Calculated properties

| formula | case | functional | remark | thermodynamically stable charge state with EF at the valence band maximum of amorphous Si3N4 [e] | charge state of lowest formation energy at the conduction band minimum of amorphous Si3N4 [e] |
|---|---|---|---|---|---|
| Si dangling bond (backed by two N and one O) with Al in place of the Si near the interface of SiO2 on Si3N4 | at a depth of 0.7 Å in amorphous Si3N4 from interface 2 | r²SCAN | one site in one model; shallow levels aren't counted; includes a wider rearrangement of the stack | 0.00 | -1 |